Computed values

AlCuNbSi [Pmmm] / r2SCAN / volume per atom: 14.1 Å^3/atom